With GGA-PBEsol, we obtain for a neutral Cu-on-Pd antisite (site 3 of 3) in Pd5CuGa6 [C2/m] (36-atom cell, from the pure elements) an E_f of 1.07 eV. Calculations on a (11-20) slab of TiNb3C3 [R3m] (7.7 Å thick) with TM (remark: doubtful: it includes the strain energy of another functional's geometry) yield a surface energy γ of 3.52 J m⁻². With r²SCAN, we obtain for neutral V_Si (14-fold site) in Ti3TaGe2Si6 [C222] (24-atom supercell) a density of states within about 0.4 eV of the Fermi energy of 0.416 states/eV per atom. Calculations on a (0 1 0) slab of Cd2SnO4 (dicadmium stannate) [C2/m] (8.2 Å thick) with mBEEF yield an electron affinity of 4.80 eV. Calculations on a neutral B interstitial in Hf3ZrIn3 [P63/m] (28-atom cell, from the pure elements) with PET-MAD-S 1.6 (machine-learned potential) yield an E_f of -1.17 eV. With HSE, we obtain for Cl substituting for Se (next to 3 Cu and 1 Si) in Cu2SiSe3 [Imm2] (1 in 15) a density of states within about 0.4 eV of the Fermi energy of 0.086 states/eV per atom. With MACE-MPA-0 (machine-learned potential), we obtain for Hf2Nb2TaTi3C8 [P1] an isotropic shear modulus μ (Hill approximation) of 200.6 GPa, a Young's modulus E in the Hill approximation of 488.1 GPa, a frequency of the highest optical mode at Γ in the computed cell of 720.4 1/cm, a ΔE_mix vs. C2/m HfNbTi2C4 and C2/m HfNbTa2C4 of -12.64 meV/atom, a Poisson's ratio νH in the Hill approximation of 0.216 and a longitudinal acoustic velocity (polycrystalline average) of 7.884 km/s. Calculations on Re_Al in MnAl (manganese aluminum) [Pm-3m] (1 of 16 replaced) with HISS (remark: doubtful) yield a net spin magnetisation per cell of 61.46 Bohr magnetons. Calculations on an ultrathin sheet of chloromagnesite (anhydrous magnesium chloride) (2 ML) with rev-vdW-DF2 yield a cleaving energy of 0.20 J m⁻². With MACE-MPA-0+D3(BJ) (machine-learned potential), we obtain for neutral Cs_i in Cs2CuAuI6 [I4/mmm] (vs. pure elements, 30 atoms/cell) an E_f of -1.56 eV. Calculations on the (100) surface of IrPt2B2 [C2/m] (12.1 Å film) with HSE yield a theoretical bandgap energy of 0.00 eV. With PET-OMat-S (machine-learned potential), we obtain for Fe5CoNi4 [P4/mmm] an isotropic shear modulus μ (Hill approximation) of 73.49 GPa, a Young's modulus E in the Hill approximation of 191.4 GPa, an elastic constant C11 of 301.0 GPa, an elastic constant C12 of 34.63 GPa, an elastic constant C13 of 135.0 GPa and an elastic constant C33 of 249.7 GPa. Calculations on a (10-10) slab of BaLaTe2 [R-3m] (6.7 Å thick) with HSE yield a workfunction of 2.94 eV. With r²SCAN, we obtain for Au_Sc in Sc4C3 [I-43d] (1 of 16 replaced) an a-axis lattice constant of 7.194 Å, a ⟨dNN⟩ (dopant site, 3-fold coordination) of 2.225 Å and a relative change in volume per atom of -0.501 %. With BEEF-vdW, we obtain for KHClI [Pm] a theoretical width of the largest electronic gap close to EF of 3.648 eV and a theoretical E_gap (HOMO-LUMO) of 3.648 eV. Calculations on a (11-20) slab of PbSnPo2 [R-3m] (6.9 Å thick) with r²SCAN yield a workfunction of 4.32 eV.